Calculated properties

At the HSE06 hybrid DFT level, a Si atom occupying a Hf lattice site (SiHf) in polar orthorhombic hafnium oxide [Pca2₁, no. 29] (charge +1, spin 1/2, about C1 symmetry, nucleus: Hf with 7 O at 2.00 to 2.72 Å, 2.72 Å from the atom with the most spin) (remark: the electron may be partly the host's own; the isotropic part lacks core polarization) shows a ¹⁷⁷Hf isotropic hyperfine parameter a_iso of -4.92 MHz and a ¹⁷⁷Hf dipolar HFC A_dip (A∥ = A_iso + 2A_dip) of 0.21 MHz.